Computed values

| compound | space group | method | energy of formation [eV/atom] |
|---|---|---|---|
| Zn6Ag6Y | Immm, no. 71 | r2SCAN | -0.17 |
| Ru4GaAl3 | Pmmm | r2SCAN | -0.62 |
| KSmSeS | R3m | r²SCAN+rVV10 | -2.11 |
| Ca2CeZrP4 | P2/m | r2SCAN | -1.49 |
| Ga2In2Ba3 | Immm, no. 71 | r2SCAN | -0.55 |
| MgPbCaCl6 | P-31c, no. 163 | r²SCAN+rVV10 | -2.13 |
| NiCu2Si | P4/mmm, no. 123 | r2SCAN | -0.17 |
| Y6Cu8P8O3 | C222 | r2SCAN | -1.38 |
| WCs2Cl4F2 | C2/m, no. 12 | r²SCAN+U+rVV10 | -2.15 |
| Ni4Cu3LaO12 | Im-3, no. 204 | r²SCAN+U | -1.27 |
| V9InS12 | R-3, no. 148 | r2SCAN | -1.22 |
| NpCaLi2Br8 | P-1, no. 2 | r²SCAN+rVV10 | -1.80 |
| ordered Ba0.5Ca0.5RhSi | P4mm, no. 99 | r²SCAN+rVV10 | -0.84 |
| Ca3Ir6P5 | Pmmn | r2SCAN | -0.91 |
| AcI3 | P63/m | r²SCAN+rVV10 | -1.84 |
| Al4Cu2Pd | I4/mmm, no. 139 | r2SCAN | -0.35 |
| CuSeF6 | P-1, no. 2 | r²SCAN+U | -1.70 |
| FeTa8 | I4/mmm, no. 139 | r2SCAN | 0.02 |
| Sn3Ca2 | Cmce, no. 64 | r2SCAN | -0.49 |
| ordered K0.5Li0.5CuTe | C2/m, no. 12 | r2SCAN | -0.66 |
| Sn2BaSb2 | R-3m, no. 166 | r²SCAN+rVV10 | -0.54 |
| SnIn4La15 | P4/mmm, no. 123 | r2SCAN | -0.42 |
| InSe3 | P1, no. 1 | r²SCAN+rVV10 | -0.30 |
| Pt3FeZr2Si4 | P-4m2, no. 115 | r2SCAN | -0.90 |